- ordered SrGa2.5Al1.5 (P-4m2, No. 115): r²SCAN ε″ (interband, 0.5 eV) 29, ε″ (interband, 0.75 eV) 28, ε″ (interband, 1 eV) 19, ε″ (interband, 1.25 eV) 19, ε″ (interband, 1.5 eV) 22, ε″ (interband, 2 eV) 29
- V2Co3B2 (Cmmm, No. 65): r²SCAN ε″ (interband, 0.5 eV) 85, ε″ (interband, 0.75 eV) 52, ε″ (interband, 1 eV) 39, ε″ (interband, 1.25 eV) 31, ε″ (interband, 1.5 eV) 32, ε″ (interband, 2 eV) 29
- YV2Si2 (I4/mmm): r²SCAN ε″ (interband, 0.5 eV) 41, ε″ (interband, 0.75 eV) 28, ε″ (interband, 1 eV) 22, ε″ (interband, 1.25 eV) 23, ε″ (interband, 1.5 eV) 28, ε″ (interband, 2 eV) 21
- LaNi2 (P6/mmm, No. 191): r²SCAN ε″ (interband, 0.5 eV) 54, ε″ (interband, 0.75 eV) 36, ε″ (interband, 1 eV) 31, ε″ (interband, 1.25 eV) 30, ε″ (interband, 1.5 eV) 34, ε″ (interband, 2 eV) 25
- Sr2PdPt3Bi4 (P-4m2, No. 115): r2SCAN+rVV10 ε″ (interband, 3 eV) 11, ε″ (interband, 5 eV) 8.2
- SrPt3In3 (Pmmn, No. 59): r²SCAN ε″ (interband, 0.5 eV) 82, ε″ (interband, 0.75 eV) 60, ε″ (interband, 1 eV) 42, ε″ (interband, 1.25 eV) 29, ε″ (interband, 1.5 eV) 20, ε″ (interband, 2 eV) 13
- ZrVAl (P4mm, No. 99): r²SCAN ε″ (interband, 3 eV) 20, ε″ (interband, 5 eV) 8.1
- La2Pt3AuSi4 (P-4m2, No. 115): r²SCAN ε″ (interband, 3 eV) 11, ε″ (interband, 5 eV) 8.7